Ga3NPSb in C2, No. 5 | mTASK | average DOS within approximately ±0.4 eV of the Fermi level 0.162 states/eV per atom
Ti5Mo3Al4N4 in P3m1, Cd substituting for Al (site 1 of 4), 8.33% Cd | DFT (r2SCAN) | average DOS within approximately ±0.4 eV of the Fermi level 0.548 states/eV per atom
Mn2Fe2Co in I4/mmm | hybrid DFT (HSE06) | average DOS within approximately ±0.4 eV of the Fermi level 0.371 states/eV per atom | spin polarisation of the electronic states near the Fermi level -37.90 % | largest local spin magnetic moment μ_spin 3.654 μB
La2Ag3InAl4 in P-4m2, No. 115, substitutional Li on the Ag site (5-fold site), 1 out of 12 | DFT (r2SCAN) | average DOS within approximately ±0.4 eV of the Fermi level 0.440 states/eV per atom
Hf4Nb2C3N3 in P2/m, No. 10 | DFT (r2SCAN) | average DOS within approximately ±0.4 eV of the Fermi level 0.267 states/eV per atom
MnAu7In2Sb2 in I4/mmm, No. 139, neutral In vacancy, supercell of 24 atoms | DFT-PBEsol (remark: not the ground state) | average DOS within approximately ±0.4 eV of the Fermi level 0.443 states/eV per atom | spin polarisation of the electronic states near the Fermi level -8.88 % | M_tot per cell 8.906 μB | largest local spin magnetic moment μ_spin 4.148 μB
SrZnGa3 in Fmm2, No. 42 | hybrid DFT (HSE06) | average DOS within approximately ±0.4 eV of the Fermi level 0.271 states/eV per atom
Hf5NbIn2 in C2/m, No. 12, substitutional Mg on the In site, 1 out of 8 | DFT (r2SCAN) | average DOS within approximately ±0.4 eV of the Fermi level 0.825 states/eV per atom
Sr2Mg4InGa3 in P-4m2, No. 115, neutral Mg antisite on the Ga site (5-fold site), supercell of 30 atoms | DFT-PBEsol | average DOS within approximately ±0.4 eV of the Fermi level 0.514 states/eV per atom
HfZr3V3N7 in R3m, No. 160 | DFT (r2SCAN) | average DOS within approximately ±0.4 eV of the Fermi level 0.532 states/eV per atom
Mg4Ag3 in R-3, No. 148, neutral Ag antisite on the Mg site (next to 6 Ag and 2 Mg), supercell of 28 atoms | DFT (r2SCAN) (remark: doubtful) | average DOS within approximately ±0.4 eV of the Fermi level 0.297 states/eV per atom
Mg6LaIn2 in P4/mmm, No. 123, substitutional Ga on the In site, 1 out of 8 | BLYP | average DOS within approximately ±0.4 eV of the Fermi level 0.471 states/eV per atom